Computed values

| Compound | Symmetry | System | Functional | Result |
|---|---|---|---|---|
| Ta2CrFe | P4/mmm | - | r2SCAN | V/N 14.5 Å3/atom |
| Cd6Te5Se | Cm | +0.75% biaxial strain in the (010) plane | TPSSh | calculated minimum direct energy gap 1.207 eV |
| Bi4Sb2Se3 | P-3m1 | - | rVV10 | lowest zone-center optical phonon frequency (negative if imaginary) -39.99 cm^-1 |
| InGaSTe | Pm | -2% biaxial strain in the (001) plane | PBEsol | E_strain 3.096 meV atom⁻¹; average in-plane stress (tensile positive) -0.995 GPa |